Calculations on monoclinic SnBiCl₅ (P2₁) with r2SCAN+rVV10 yield a calculated band gap of 2.96 eV. With DFT (r2SCAN), we obtain for Ti4O3N2 (C2/m) a density of 4.89 g/cm³, an energy above competing phases of 12 meV/atom, a cohesive energy of 6.70 eV/atom and a states at Fermi level of 0.31 per eV per atom. Calculations on MgNiBO4 (Pnma) with hybrid DFT (HSE06) yield a calculated least direct gap of 2.32 eV, a density of 4.24 g/cm³ and an energy above competing phases of 7 meV/atom. Calculations on monoclinic Sn₂Al₃Nb₁₅ (P2/m) with DFT (r2SCAN) yield a volume of 18.1 Å³/atom. Calculations on ramsdellite MnO₂ with DFT (r2SCAN) yield a magnetic moment of 0.00 μB/atom. Calculations on orthorhombic PbFe₅Y₁₂ (Immm) with DFT (r2SCAN) (remark: the magnetic order is undecided) yield a magnetic moment of 0.00 μB/atom. Calculations on rhombohedral Re₃CN (R3m) with DFT (r2SCAN) yield a formation energy of 0.06 eV/atom. Calculations on CaLaCo2Ru2 (Imm2) with DFT (PBEsol) yield a formation energy of 0.04 eV/atom.